DFT (r2SCAN) gives the Sn_Hf-H_i complex in monoclinic hafnium dioxide (P2_1/c) (net spin 0 μB at charge -1 and 1 μB at charge -2, in a metastable form at charge -2) (remark: one charge is never the lowest (negative U); the pair isn't bound at some charges; such energies were too low in their lab check) a vertical electron photoionization energy of the defect in charge state -2 of 1.34 eV.
DFT (r2SCAN) predicts that Fe on Si's site in 4H-SiC (P63mc) (on the hexagonal site of Si, net spin 5 μB at charge -1 and 4 μB at charge -2) (remark: one charge would lose its carrier to a band; such values missed their lab check) has an E_rel (q = -1, from the q = -2 geometry) of 0.22 eV, a Huang-Rhys parameter for charge state -1, from the relaxed geometry of charge state -2 of 2.5, an effective mode energy in charge state -1, one-dimensional -1/-2 configuration coordinate of 77 meV, an E_rel (q = -2, from the q = -1 geometry) of 0.22 eV, a Huang-Rhys parameter for charge state -2, from the relaxed geometry of charge state -1 of 2.4 and an effective mode energy in charge state -2, one-dimensional -1/-2 configuration coordinate of 77 meV.
RPBE//rev-vdW-DF2 predicts that the loss of one H atom from adsorbed CHCCHCHCHO to the Pt(111) surface, leaving CHCCHCHCO* and H* has an energy barrier for the surface reaction from the adsorbed initial state of 0.34 eV and a transition-state level on the energy profile, with the gas-phase reactant as zero of -1.09 eV.
LAK on r²SCAN geometries predicts that a Zn atom (bonded to 4 O; 2.82 Å from the defect) at an O vacancy (charge 0; the missing O was bonded to 1 In and 2 Zn; nearest metals Zn at 1.6 Å, Zn at 1.6 Å, In at 2.1 Å, Zn at 2.8 Å and In at 3.0 Å) in amorphous 1:1:2 indium-gallium-zinc oxide (remark: such values missed their lab check; a learned potential made the glass) has an electric quadrupole interaction constant C_Q(⁶⁷Zn) of 16.7 MHz.